Simulation summary

| Crystal | System | Functional | Remark | in-plane infrared intensity Ix + Iy per cell [km/mol] |
|---|---|---|---|---|
| hydroxylated monoclinic HfO2(001), with 7.6 bridging OH per nm² | band of the Mo-Cl stretch of Cl bonded to Mo (one mode per cell) at the reacting site before the step O-H* + O-MoO2Cl* → (O)2MoO2* + HCl (earlier: MoO2Cl2 binds at O-H and loses Cl as HCl), 1.1 nm² cell | DFT-PBEsol | not checked against measurements; less sure, as it couples to atoms that were held; rough, from few k-points | 100 |